When the reaction NH2(g) + H* → NH3(g) (abstraction by a radical) at a surface Si atom on H-saturated 3C-SiC(001) (2×1) surface (1.52 nm² cell) is calculated with transition-state theory on r2SCAN+rVV10 (remark: this method missed its lab check on barriers; a higher saddle may lie on the way; an electron probably moves on adsorption; other bonds change too; the surface has already gained unpaired spins), the log10 of the rate constant of crossing the barrier in s⁻¹ (from the adsorbed state, 1100 °C) is 10.0, the log10 of the rate constant of crossing the barrier in s⁻¹ (from the adsorbed state, 1350 °C) is 11.0 and the log10 of the rate constant of crossing the barrier in s⁻¹ (from the adsorbed state, 1600 °C) is 11.7.

When the gas-phase ligand exchange WBr5 + SiH2I2 → WBr4I + SiH2BrI is calculated with transition-state theory with Eckart tunneling on PBE0-D3(BJ)//ωB97X-D3(BJ) (remark: not checked against measurements; strong spin-orbit coupling is left out), the log10 of the rate constant in cm³ molecule⁻¹ s⁻¹ (100 °C, high-pressure limit) is -22.7, the log10 of the rate constant in cm³ molecule⁻¹ s⁻¹ (200 °C, high-pressure limit) is -21.4, the log10 of the rate constant in cm³ molecule⁻¹ s⁻¹ (300 °C, high-pressure limit) is -20.5 and the log10 of the rate constant in cm³ molecule⁻¹ s⁻¹ (400 °C, high-pressure limit) is -19.9.